compound & space group & system & theory & theoretical band gap E$_g$ [eV] \\
\hline
barium magnesium arsenide (BaMg$_2$As$_2$) & I4/mmm & - & HISS+SOC & 1.31 \\
Pd3AuZn4 & P4/mmm & (110) surface, 6.1 Å film & vdW-DF2 & 0.00 \\